HSE gives a Sb substitutional on Pd (Sb_{Pd}) (site 2 of 2) in TiAl3-type Pd3In (4.17% Sb doping) a DOS near EF (about ±0.4 eV) of 0.293 states/eV per atom.
GGA-PBEsol gives the (0 0 1) surface of Zr2O (space group Pnnm, No. 58) (9.6 Å thin film) a work function φ of 3.24 eV.